First-principles data

[PBE+D3(BJ)] W2Mo2S5Se3 (P3m1, #156), biaxial ε∥ = +3%, (0001) plane: unit-cell parameter a = 3.294 Å, c = 24.41 Å, ρ_calc = 6.926 g/cm^3, nearest-neighbor distance averaged over all atoms = 2.468 Å, distance from sulfur to the closest atom in its first coordination shell = 2.430 Å, longest center-to-vertex distance in the S coordination polyhedron = 2.435 Å
[GGA-PBEsol] FePtPdNi (R3m, #160), biaxial ε∥ = +2%, (10-10) plane: unit-cell parameter a = 2.650 Å, c = 25.98 Å, ρ_calc = 12.89 g/cm^3, nearest-neighbor distance averaged over all atoms = 2.552 Å, distance from platinum to the closest atom in its first coordination shell = 2.650 Å, longest center-to-vertex distance in the Pt coordination polyhedron = 2.881 Å
[GGA-PBEsol] Ga4PBi2Sb (I-42m, #121), +4.5% axial strain in the [001] direction: unit-cell parameter a = 5.949 Å, c = 12.66 Å, ρ_calc = 6.296 g/cm^3, nearest-neighbor distance averaged over all atoms = 2.525 Å, distance from phosphorus to the closest atom in its first coordination shell = 2.412 Å, longest center-to-vertex distance in the P coordination polyhedron = 2.412 Å
[GGA-PBEsol] lithium lanthanum double tungstate (I-4, #82): unit-cell parameter a = 5.297 Å, c = 11.26 Å, ρ_calc = 6.745 g/cm^3, nearest-neighbor distance averaged over all atoms = 1.907 Å, distance from tungsten to the closest atom in its first coordination shell = 1.799 Å, longest center-to-vertex distance in the W coordination polyhedron = 1.804 Å